Simulation summary

At the PBEsol on r²SCAN+rVV10 geometries level, a freestanding ZrO$_2$ membrane with (111) faces and 5 cation layers, derived from the centrosymmetric Pbcn polymorph (top and bottom surfaces each with 1 HF added per 48 Å², Miller indices of the 5.0 × 5.6 × 5.2 Å cell) (remark: not checked against measurements; the Pbcn crystal isn't quite a minimum; it may have no barrier to the lower form; sensitive to the arrangement of H; only metastable) shows a magnitude of the difference between its faces' vacuum levels of 0.00 eV.
According to r²SCAN+rVV10, a free-standing Hf$_{0.5}$Zr$_{0.5}$O$_2$ slab (parent phase: monoclinic P21/c, orientation: (010), cation layers: 6) (layered Hf/Zr ordering, 1 adsorbed NH$_3$ per face, 27 Å² surface cell) (remark: not checked against measurements; sensitive to the arrangement of H) has a magnitude of the difference between its faces' vacuum levels of 0.04 eV and a change in ionisation energy from the bare film (from the bulk band edge, mean of both faces) of -1.51 eV.
According to PBEsol on r²SCAN+rVV10 geometries, a free-standing (-101) film of 8 cation layers cut from monoclinic (P21/c) HfO2 (with 1 NH3 taken up on each face per 35 Å² cell) (remark: not checked against measurements; sensitive to the arrangement of H) has a magnitude of the difference between its faces' vacuum levels of 0.70 eV.
According to PBEsol on r²SCAN+rVV10 geometries, a free-standing (10-10) film of 12 cation layers cut from α (corundum, R-3c) Al2O3 (indexed on a 4.8 × 4.8 × 13.0 Å cell, with 6 HF taken up on each face per 62 Å² cell) (remark: not checked against measurements; sensitive to the arrangement of H) has a magnitude of the difference between its faces' vacuum levels of 0.00 eV.